DFT results

Task: estimate the r2SCAN meta-GGA result for the (001) surface of TaV2Si6 [C222] (12.8 Å film).
Answer: density of states within about 0.2 eV of the Fermi energy 0.521 states/eV per atom

Task: estimate the DFT-LDA result for calcium ruthenium germanide (Ca3Ru4Ge4) [I-43m].
Answer: density of states within about 0.4 eV of the Fermi energy 0.544 states/eV per atom

Q: What does HSE06 hybrid DFT give for the neutral V_Sn defect (site 3 of 6) in ordered Sn0.6Ge0.3Si0.1 [Cm] (30-atom cell)?
A: The density of states within about 0.4 eV of the Fermi energy is 0.214 states/eV per atom.

Q: What does r2SCAN meta-GGA give for the Sb_Mn defect in theta-manganese mononitride [I4/mmm] (1 in 16)?
A: The density of states within about 0.4 eV of the Fermi energy is 0.299 states/eV per atom, the spin polarization near the Fermi level is 4.37 %, the total magnetic moment per cell is 3.099 Bohr magnetons and the highest spin magnetic moment among all atomic sites is 3.760 Bohr magnetons.